Calculated properties

| compound | system | functional | remark | result |
|---|---|---|---|---|
| the reaction BH3* → BH2* + H* on Ir(211) precovered with 14.6 F per nm² | 1.09 nm² cell | harmonic transition-state theory on rev-vdW-DF2 | this method missed its lab check on clean surfaces' barriers; the layer rearranges into a higher form than its reference, and a lower one may exist; the layer has a lower arrangement that the search missed; the barrier may be far too high, as the path may not begin at the reactant's lowest pose; the saddle has no imaginary mode on a rigid slab; the saddle is mainly another motion than the bond's breaking | log10 of the forward rate constant in s⁻¹ (200 °C) 10.1; log10 of the forward rate constant in s⁻¹ (300 °C) 10.6; log10 of the forward rate constant in s⁻¹ (400 °C) 11.0 |
| [Cu(C5H10NO2S)(H2O)3]⁺(aq) | octahedral, doublet, ligand bound by 1 amine N, 1 carboxyl O and 1 thioether S; ligand, in any protonation state: L-methioninate | B3LYP-D4/C-PCM with no outer waters | - | highest harmonic wavenumber 3846 cm-1 |
| a-InGaZnO (In:Ga:Zn = 1:1:2) | O atom (bonded to 2 In and 2 Zn; 3.13 Å from the defect) at an O vacancy (charge 0; the missing O was bonded to 1 Ga and 3 Zn; nearest metals Ga at 1.4 Å, Zn at 1.7 Å, Zn at 1.7 Å, Zn at 2.3 Å and Zn at 3.3 Å) | HSE06 on r2SCAN geometries | such values missed their lab check; a learned potential made the glass | quadrupole coupling C_Q of ¹⁷O 1.83 MHz |
| clean Cu(110) | ordered monolayer of the carboxylic acid C7H6O2 (R-COOH → RCOO* + ½ H2, R = phenyl), 3.19 molecules per nm², 2 per cell | rev-vdW-DF2 | this kind of calculation missed its lab check; such changes were mostly too negative; a thicker slab binds a little more weakly | change in work function on coating -0.54 eV |
| wet-etch cleavage of the Ge–O bond of Ge(GeH3)2(OH)–OGeH3 (Ge native-oxide cluster model) by HF2⁻(aq) | 3 further explicit waters, etchant at 1 mol/L, associative path | PBE0-D3(BJ)/SMD//B3LYP-D4 | this method missed its lab check; the change with temperature is unreliable | log10 of the Eyring rate per bond in s⁻¹ (80 °C, 1 mol/L of etchant) 4.3 |
| F/Si(110) at a coverage of one F on every top-layer Si atom | etch step (*Si)(*SiF)2SiF + Cl2(g) → (*Si)(*SiF)SiClF + *SiClF (Cl2 breaking the Si-Si chain bond), 1.25 nm² cell | RPBE//r2SCAN+rVV10 | not checked against measurements; other bonds change too | reaction energy (from the separated reactants to the product, at the best site found) -0.67 eV |
| bare AlN(10-10) | N atom (bonded to 2 C and Si, and to Al of the surface) of intact adsorbed SiH3(NMe2), coverage 1.08 per nm² | HSE06 ΔSCF on r2SCAN+rVV10 geometries | its lab check passed, but had no case like this; at best metastable, as a reacted form is lower | core-level N 1s binding energy (from the vacuum level of the adsorbate-free surface, calibrated to one measured line) 403.96 eV; core-level N 1s binding-energy shift (relative to the substrate's own line) 2.84 eV |
| amorphous In2O3 (a-In2O3) | In atom (neighbours O at 2.12, 2.12, 2.14, 2.17, 2.27 and 2.33 Å; nearest metal In at 3.10 Å), defect-free, quenched sample 5 | LAK ΔSCF on r2SCAN geometries | not checked against measurements; a learned potential made the glass | core-level In 3d binding-energy shift (relative to its element's mean in the defect-free film) -0.11 eV |